DFT results

Calculations on an In atom (neighbours O at 2.09, 2.16, 2.18, 2.21 and 2.29 Å; H at 1.92 Å; nearest metal In at 3.15 Å; 1.92 Å from the defect) at an O vacancy holding two H (charge +2; as one H on metal and a hydroxyl; the missing O was bonded to 3 In and 1 Ga; nearest metals In at 2.1 Å, Ga at 2.2 Å, In at 2.2 Å, In at 2.5 Å and In at 3.4 Å) in amorphous indium gallium oxide with an atomic In:Ga ratio of 3:1 with HSE06 ΔSCF on r²SCAN geometries (remark: not checked against measurements; a learned potential made the glass; without the cell's charged background, about 0.2 eV higher per unit of positive charge) yield a ΔEB(In 3d) with respect to the pristine-film In average of -0.01 eV.

Calculations on an In atom (neighbours O at 2.00, 2.04, 2.08 and 2.12 Å; nearest metal Zn at 2.93 Å; 2.39 Å from the defect) at an O vacancy (charge +2; the missing O was bonded to 3 In and 1 Ga; nearest metals In at 2.4 Å, In at 2.4 Å, In at 2.5 Å, Ga at 2.6 Å and Ga at 2.6 Å) in amorphous 2:3:1 indium-gallium-zinc oxide with r²SCAN ΔSCF (remark: not checked against measurements; a learned potential made the glass; includes a lasting rearrangement of the glass; without the cell's charged background, about 0.2 eV higher per unit of positive charge) yield a ΔEB(In 3d) with respect to the pristine-film In average of 0.29 eV.